DFT results

| formula | symmetry | functional | remark | bulk over shear modulus | longitudinal sound speed [km/s] | transverse sound speed [km/s] | mean sound speed [km/s] | Debye temperature [K] | minimum lattice thermal conductivity [W/(m K)] |
|---|---|---|---|---|---|---|---|---|---|
| V2Ru5P | Pbam | DFT (r2SCAN) | metallic, and in good metals electrons carry most of the heat | 2.02 | 6.89 | 3.76 | 4.20 | 531 | 1.4 |
| schafarzikite-type ZnSb2O4 | - | DFT (r2SCAN) | - | 2.94 | 3.71 | 1.79 | 2.01 | 240 | 0.65 |
| TiAuAl | F-43m | DFT (r2SCAN) | - | 2.13 | 5.13 | 2.76 | 3.08 | 346 | 0.84 |
| BaLa2MgRu intermetallic | P4/mmm, tetragonal | DFT (r2SCAN) | metallic, and in good metals electrons carry most of the heat | 1.99 | 3.46 | 1.90 | 2.11 | 195 | 0.39 |